Computed values

Task: estimate the rev-vdW-DF2 result for the band of the O-H stretch of OH bonded to Si (one mode per cell) at the reacting site after the step Hf-O-H* + ZrCl4 → Hf-O-ZrCl3* + HCl (earlier: HfCl4 binds at O-H and loses Cl as HCl, then H2O replaces the grafted group's Cl with OH, releasing HCl (three times)) on hydroxylated α-cristobalite SiO2(101) (single silanols, 4.9 OH/nm²) (slab model with a cell area of 1.6 nm²) (remark: the product may have lower forms).
Answer: mean length of the bonds involved in the stretch 0.974 Å

Q: What does r2SCAN give for an O atom (bonded to 3 In and 1 Zn at 1.90 to 2.52 Å) in amorphous In-Ga-Zn oxide (In:Ga:Zn = 1:1:2) (defect-free, quenched sample 8) (remark: such values missed their lab check; a learned potential made the glass)?
A: The C_Q (e²qQ/h) of ¹⁷O is -2.11 MHz and the electric-field-gradient (EFG) asymmetry η is 0.81.

Task: estimate the r²SCAN+rVV10//rev-vdW-DF2 result for AlH(CH3)_ad on the IrAl(110) facet terminated by both Al and Ir and already bearing CH3 at a surface density of 7.8 nm⁻² (periodic surface cell of 1.02 square nanometres) (remark: the same calculation in rev-vdW-DF2 missed its lab check on clean surfaces; the surface itself rearranges; the layer rearranges into a higher form than its reference, and a lower one may exist; a bond is so stretched that an adsorbate may be little more than its pieces).
Answer: E_ads − E_ads(clean surface), positive if weaker 1.96 eV

Task: estimate the RPBE//rev-vdW-DF2 result for the elementary step cyclo[CH(CH3)CH2N(CH3)2SiHO]* → cyclo[CH(CH3)CH2N(CH3)2SiO]* + H* on the Ni(111) surface.
Answer: activation energy from the adsorbed reactant 0.02 eV

Task: estimate the rev-vdW-DF2 result for the reaction TiCpCl3* → TiCpCl2* + Cl* on Al-terminated Al3Ti(110) precovered with 2.9 CH3CH(CH2)CH3 per nm² (periodic surface cell of 1.4 square nanometres) (remark: this method missed its lab check on clean surfaces' barriers; the layer rearranges into a higher form than its reference, and a lower one may exist; the search may have missed a lower arrangement of the layer; it binds differently on the clean surface).
Answer: change in transition-state energy from the clean surface, with both energies relative to the gas 0.21 eV

Q: What does LAK on r²SCAN geometries give for an O atom (bonded to 1 In and 2 Ga; 2.63 Å from the defect) at interstitial H (charge +1; as a hydroxyl; nearest metals Ga at 2.3 Å, Ga at 2.5 Å, Ga at 2.7 Å, In at 2.9 Å and In at 3.1 Å) in amorphous In-Ga-O with In:Ga = 1:5 (remark: such values missed their lab check; a learned potential made the glass; the sign means little, as η is near 1)?
A: The C_Q (e²qQ/h) of ¹⁷O is 3.89 MHz.

Task: estimate the r2SCAN result for the (Zn_Ga + Ga_As) complex in GaAs (net charge -1 e).
Answer: Bader atomic charge at a single Ga site (distance to defect centre: 1.5 Å) 0.05 e, 3-atom average of the As net atomic charge (Bader) at 3.0 Å from the defect center -0.68 e, 3-atom average of the Ga net atomic charge (Bader) at 3.1 Å from the defect center 0.43 e, 2-atom average of the Ga net atomic charge (Bader) at 4.2 Å from the defect center 0.67 e, Bader atomic charge at a single As site (distance to defect centre: 4.3 Å) -0.67 e and 3-atom average of the Ga net atomic charge (Bader) at 5.0 Å from the defect center 0.66 e

Task: estimate the optB88-vdW//rev-vdW-DF2 result for the reaction MoO2F2* → MoO2F* + F* on Mo(110) precovered with 10.7 CO per nm² (1.12 nm² cell) (remark: the same calculation in rev-vdW-DF2 missed its lab check on clean surfaces' barriers; the barrier may be too high, as the path starts above the reactants' lowest state; the layer rearranges into a higher form than its reference, and a lower one may exist).
Answer: activation energy from the adsorbed reactant 1.36 eV and change in transition-state energy from the clean surface, with both energies relative to the gas 2.81 eV

Q: What does LAK on r²SCAN geometries give for an O atom (neighbours Zn at 1.90 Å (which has 4 O), Zn at 1.92 Å (5 O), Zn at 1.96 Å (4 O); 2.74 Å from the defect) at an O vacancy holding two H (charge 0; as two H on metals; the missing O was bonded to 1 Ga and 3 Zn; nearest metals Ga at 1.6 Å, Zn at 2.1 Å, Zn at 2.2 Å, Zn at 3.0 Å and Zn at 3.5 Å) in amorphous Ga-Zn-O with Ga:Zn = 1:5 (remark: such values missed their lab check; a learned potential made the glass; includes a lasting rearrangement of the glass)?
A: The C_Q (e²qQ/h) of ¹⁷O is -3.93 MHz and the electric-field-gradient (EFG) asymmetry η is 0.58.

Q: What does transition-state theory on PBEsol with r²SCAN+rVV10's prefactor give for a single Ni adatom at a triangular-microfacet step edge (B step) on the (111) face of Ir (remark: the same calculation in r2SCAN+rVV10 missed its lab check on barriers)?
A: The k_terrace per path for hopping (T = 25 °C) is 2.5e+08 s⁻¹, the k_terrace per path for hopping (T = 100 °C) is 1.6e+09 s⁻¹, the k_terrace per path for hopping (T = 250 °C) is 1.4e+10 s⁻¹ and the k_terrace per path for hopping (T = 400 °C) is 4.6e+10 s⁻¹.

Task: estimate the LC-ωPBE-D3(BJ)/SMD//B3LYP-D4 result for the aqueous oxidation of the Si-Si bond of SiH(OH)-Si on an edge of a ten-atom cage cut from silicon and capped with H, as on a (100) face (a cluster model of silicon) by H2O2 with F⁻ (3 further explicit waters, etchant at 1 mol/L, its parts already together, multistep oxidation) (remark: this method missed its lab check; the change with temperature is unreliable).
Answer: log10 of the reaction rate per bond in 1/s from the Eyring equation at 80 °C with the preassociated etchant complex at 1 M -0.3

Task: estimate the ωB97X-D3(BJ) result for the silyl-transfer reaction SiH2I2 + SiHCl3 → SiH2ISiCl3 + HI in the gas phase.
Answer: molar activation entropy from infinitely separated reactants along the singlet reaction path at 1 bar and 298 K -163.9 J/(mol K) and ΔZPVE from the separated reactants to the singlet TS -5.0 kJ mol⁻¹

Task: estimate the HSE06 (relaxed in HSE06) result for hydrogen interstitial defect in amorphous In-Si-Zn oxide of metal composition In:Si:Zn = 3:1:2 (Δμ = 0 relative to ½H2, E_F = CBM, sample 1 with 145 atoms) (remark: a learned potential made the glass; not checked against measurements).
Answer: defect formation energy at the lowest-energy site, q = +1 -1.03 eV and formation energy at the most stable site in charge state -1 (hydride only at charge -1) 0.89 eV

Q: What does HSE06-D3(BJ)//r²SCAN+rVV10 give for the reaction SiH3(NiPr2) → SiH3* + NiPr2* (dissociative adsorption) on bare Si(100) in the buckled-dimer p(2×2) phase (computational cell spanning 1.18 nm^2) (remark: r2SCAN+rVV10 missed its lab check on barriers; the path was followed in a higher electronic state)?
A: The E_a (from the adsorbed state) is 0.37 eV, the transition-state energy relative to the separated reactants is -1.15 eV, the activation energy of the backward reaction is 1.32 eV and the overall activation energy (maximum energy increase from any state to any later state) is 0.37 eV.

Task: estimate the LAK on r²SCAN geometries result for an H atom (neighbours In at 1.73 Å (which has 4 O); nearest O at 2.69 and 2.83 Å) at an O vacancy holding two H (charge 0; as two H on metals; the missing O was bonded to 3 In and 1 Ga; nearest metals Ga at 1.8 Å, In at 2.3 Å, In at 2.4 Å, In at 2.5 Å and In at 3.6 Å) in non-crystalline In–Ga–Zn oxide with [In]:[Ga]:[Zn] = 10:1:1 (remark: such values missed their lab check, which had only other elements; a learned potential made the glass; includes a lasting rearrangement of the glass).
Answer: nuclear quadrupole coupling constant C_Q of ²H 0.062 MHz and electric-field-gradient (EFG) asymmetry η 0.02

Task: estimate the r2SCAN result for an O atom (neighbours Ga at 1.88 Å (which has 4 O), In at 2.13 Å (5 O), In at 2.17 Å (6 O); 2.78 Å from the defect) at an O vacancy (charge +2; the missing O was bonded to 2 In, 1 Ga and 1 Zn; nearest metals In at 2.0 Å, Zn at 2.0 Å, In at 2.4 Å, Ga at 2.6 Å and Ga at 3.6 Å) in amorphous In-Ga-Zn oxide (In:Ga:Zn = 2:3:1) (remark: not checked against measurements; a learned potential made the glass; without the cell's charged background, about 0.2 eV higher per unit of positive charge; with the core hole its sign may differ).
Answer: O 1s binding energy shift in the initial-state approximation, relative to the O mean in the pristine film -0.02 eV and initial-state O 1s core-level binding energy shift relative to the same atom in the defect-free structure 0.41 eV

Task: estimate the transition-state theory on r²SCAN+rVV10 result for one H2O molecule in vitreous Hf2Si2O5N2 (single-cell bottleneck, center-to-nearest-atom distance 1.69 Å in the pristine glass, closest approach 1.40 Å between H and O) (remark: not checked against measurements; a learned potential made the glass; bonds of the glass change; may hold only below about 10^-5 Pa; for the intact gas, which may also react with the glass; the gas reacts beyond the saddle; a lower path may be missing; uncertain by an order of magnitude or more; a real film may be far more permeable).
Answer: log10 P at 25 °C for that cell (dilute-gas permeability P in mol/(m·s·Pa)) -63.6

Task: estimate the r²SCAN+rVV10 result for a freestanding Hf0.5Zr0.5O2 membrane with (110) faces and 6 cation layers, derived from the tetragonal P42/nmc polymorph (hkl in the 3.6 × 3.6 × 5.2 Å setting, alternating-plane Hf/Zr ordering, each face carrying 1 × (3 O → 2 N) in a 26 Å² surface cell) (remark: not checked against measurements; the bare film is only metastable; it may have no barrier to the lower form; only metastable).
Answer: ΔE_rxn for the bare film reacting with NH3 to release H2O, per 3 O exchanged for 2 N (negative = exothermic) 5.243 eV and ionization potential change ΔI compared with the bare slab (bulk valence band top to vacuum level, both faces averaged) -0.60 eV

Q: What does rev-vdW-DF2 give for the surface reaction HCOOH_ads → COOH_ads + H_ads on Rh(211) with 5.6 × 10¹⁴ cm⁻² of preadsorbed Cl (periodic surface cell of 1.07 square nanometres) (remark: the barrier may be too high, as the path starts above the reactants' lowest state)?
A: The breaking C-H bond distance at the TS is 1.19 Å, the magnitude of the imaginary vibrational wavenumber at the saddle point, slab kept rigid is 77 1/cm, the total net Bader charge of the adsorbed species in the TS geometry is -0.08 e and the zero-point energy contribution to the forward activation barrier is -0.08 eV.

Task: estimate the HSE06 ΔSCF on r²SCAN+rVV10 geometries result for a surface Hf atom (bonded to 4 O and 2 H, and to Si of the adsorbate; 0.8 Å below the adsorbate-free surface's top heavy atom) beside intact adsorbed SiH4 on clean monoclinic HfO2(001) surface (adsorbate coverage of 0.95 per nm²) (remark: its lab check passed, but had no case like this; the surface is metastable, as it has a lower form; its calibration, in a metal, may not carry over; at best metastable, as a reacted form is lower; a bond of the surface opens; less sure for a transition metal in a compound).
Answer: binding energy E_b of the hafnium 4f7/2 level with respect to the vacuum level of the surface without adsorbates (calibrated to one measured line) 22.00 eV

Q: What does r2SCAN give for Sb on Al's site in InAl3P4 (space group P-43m) (an ordered alloy)?
A: The N_unpaired (q = +2) is 0.0, the N_unpaired (q = +1) is 1, the N_unpaired (q = 0) is 0.0, the N_unpaired (q = -1) is 1, the m_loc(Sb), q = +1, PAW-sphere projection is 0.10 μB and the m_loc(Sb), q = -1, PAW-sphere projection is 0.20 μB.

Task: estimate the HSE06 on r²SCAN geometries result for a Zn atom (neighbours O at 1.99, 2.02 and 2.04 Å; H at 1.71 Å; nearest metal Zn at 2.90 Å; 1.71 Å from the defect) at an O vacancy with one H 3.0 Å away (charge 0; as H on metal; the missing O was bonded to 2 Ga and 2 Zn; the metals nearest to the vacant site are Ga at 1.9 Å, Zn at 2.1 Å, Ga at 2.1 Å, Zn at 3.2 Å and Ga at 3.2 Å) in amorphous Ga-Zn-O with Ga:Zn = 2:1 (remark: a learned potential made the glass; this form is never the stable one in HSE06).
Answer: s contribution to the local spin moment in the PAW sphere 0.011 electrons, α minus β p-electron population in the atom's PAW sphere 0.011 electrons and d spin density integrated over the atom's PAW sphere 0.004 electrons

Task: estimate the HSE06 result for the point defect Co_Ge in rutile GeO2 (space group P4_2/mnm) (charge -2, spin 3/2, about D2h symmetry, nucleus: O with 3 Ge at 1.86 to 1.90 Å, 4.38 Å from the atom with the most spin, mean of 2 alike).
Answer: net p-electron spin within the atom's projector augmented-wave sphere 0.001 electrons

Task: estimate the ωB97X-D3(BJ) result for the transition state of the gas-phase ligand exchange Co(EtCp)2 + AlH3 → CoH(EtCp) + AlH2(EtCp) (doublet path, step 2 of 2).
Answer: Co–C distance (bond broken in the reaction) 2.36 Å, Co–C Mayer BO (bond cleaved in the reaction) 0.57, Al–H distance (bond broken in the reaction) 1.74 Å, Al–H Mayer BO (bond cleaved in the reaction) 0.52, Co–H separation for the bond created by the reaction 1.59 Å and Mayer bond order for the cobalt–hydrogen bond established in the course of the reaction 0.47

Q: What does HISS + one-dimensional multiphonon theory with HSE06 coupling give for the point defect Os_Ti in tetragonal SrTiO3 (N↑ − N↓ equivalent to 2 μB at q = +2 and 3 μB at q = +1) (remark: depends on the cell's size; may include a distortion of the host itself; from an extrapolated curve; such values missed their lab check badly, and real capture can be far faster)?
A: The hole capture cross section by direct multiphonon emission at 300 K for the defect in charge state +1 is 6.4e-17 cm².

Q: What does r²SCAN+rVV10 give for initially bare CoSi2(111), ending in a Si-Co-Si trilayer, after adsorbing 0.9 Cl per nm² (1.10 nm² cell)?
A: The mean QTAIM (Bader) atomic charge in the starting surface, surface Co subsequently bonded to 1 added Cl is -1.02 e, the mean Bader charge of surface Co bonded to 1 added Cl, after modification is -0.69 e, the d_bb(Co–Si), mean over intact back bonds, before modification, surface Co bonded to 1 added Cl is 2.287 Å and the ⟨d(Co–Si)⟩ of the intact back bonds after modification for surface Co bonded to 1 of the added Cl atoms is 2.339 Å.

Q: What does rev-vdW-DF2 give for SiHCl2 adsorbed on Ru/Si-terminated CsCl-type RuSi(110) precovered with 3.1 PF3 per nm² (0.97 nm² cell)?
A: The adsorbate net charge from Bader charge analysis is -0.02 e, the Δφ on adsorption is 0.07 eV and the highest adsorbate normal-mode frequency (harmonic approximation) is 2150 1/cm.

Task: estimate the r²SCAN+rVV10 result for a surface N atom (bonded to H and 2 Si, and to Al of the adsorbate; 0.8 Å below the adsorbate-free surface's top heavy atom) beside intact adsorbed AlMe2Cl on amorphous Si3N4 with 4.3 F and 4.3 NH per nm² (coverage 0.86 per nm²) (remark: one small patch, and a learned potential made the glass; the surface is metastable, as it has a lower form).
Answer: N–H bond length 1.02 Å, minimum N–Si bond length 1.79 Å, N-Si bond length (max) 1.81 Å and bond length between surface N and adsorbate Al 2.03 Å

Task: estimate the PBEsol result for the band of the C-C stretch of CH bonded to two C and Ru (mixed with the C-C stretch of CH bonded to two C; the lower in wavenumber of 2 such; one mode per cell) at the reacting site before the step C5H5* + H* → CpH (earlier: CpH dissociates at a bond to H) on bare Ru(0001) (1.0 nm² cell) (remark: not checked against measurements).
Answer: infrared intensity I_⊥ (per cell, field perpendicular to the surface plane) 1.2 km/mol

Q: What does RPBE give for Ru at the coincidence boundary between Mo (110) and 3C-SiC (111) terminated by Si (1 solute per 0.84 nm², 6:5 surface unit cell match, twist angle 19.5°, SiC strain 2.3% and 0.2%) (remark: the same calculation in r2SCAN missed its lab check; an idealized interface, with no sites tried inside the SiC)?
A: The Rice-Wang ΔW_sep per solute, solute retained on the cleaved Mo surface (< 0 embrittling) is -0.21 eV.

Q: What does B3LYP-D4/C-PCM give for the third transition state in the aqueous cleavage of the Si-O bond of SiF3-OAl(OH)2(H2O) (a cluster model of a silicate of Al) by water (helped by H3PO4) (3 further explicit waters, etchant at 1 mol/L, associative path; at this point: H transfer)?
A: The length of the Si–O bond to the leaving group is 1.795 Å and the imaginary frequency magnitude is 680 1/cm.

Task: estimate the HSE06+D3(BJ) result for a complex of added H and an O dangling bond (two Hf nearest neighbors) in the vicinity of the a-HfO2/single-layer MoS2 interface (in the amorphous HfO2, 1.2 Å away from interface 2) (remark: one site in one model; a lower structure may be missing; not checked against measurements).
Answer: binding energy (positive if bound) relative to interstitial H 5.4 Å into the amorphous HfO2 (Fermi level at mid-gap of monolayer MoS2) 0.41 eV and binding energy (positive if bound) relative to interstitial H 5.4 Å into the amorphous HfO2 (Fermi level at the CBM of monolayer MoS2) 0.41 eV